low-density a-InGaZnO4 model with ρ = 4.75 g·cm⁻³, O atom (of those within 4 Å) whose 1s level changes most at an O vacancy holding one H (charge -1; with two electrons trapped on metals); HSE06 ΔSCF on r2SCAN geometries (remark: not checked against measurements; a learned potential made the glass; some sites may ionize in a larger cell; some sites aren't minima in HSE06; some sites include a lasting rearrangement of the glass; most sites are probably less stable than at charge +1); 1σ spread of the O 1s core-level binding-energy shift over 24 sites 0.43 eV